[r2SCAN meta-GGA] Cd2CuScTe4 in R-3m: formation enthalpy = -0.64 eV atom⁻¹